Computed values

c-Si, substitutional Be atom (Be(Si)), charge -1, spin 1/2, about C3v symmetry, nucleus: Si with 1 Be at 2.20 Å and 3 Si at 2.35 to 2.37 Å, 3.65 Å from the atom with the most spin, mean of 3 alike; DD-PBE0 on HSE06 geometries (remark: probably depends on the cell's size; the isotropic part lacks core polarization); isotropic ²⁹Si hyperfine coupling a -4.24 MHz; axial ²⁹Si hyperfine coupling b (A∥ = a + 2b) -2.91 MHz